DFT results

r2SCAN gives the Sb_S defect (site 4 of 7) in monoclinic NbW₃S₇Se in Cm (1 in every 14 substituted) a DOS within ~0.4 eV of EF of 0.264 states/eV per atom. r2SCAN-L predicts that the neutral v_Hf defect in trigonal Hf₂Zr₂NbS₁₀ in P3̄m1 (45-atom host supercell) (remark: doubtful: the cells may differ in a second way, such as a distortion that only some of them made, so their differences needn't come from the stated change) has a DOS within ~0.4 eV of EF of 0.135 states/eV per atom.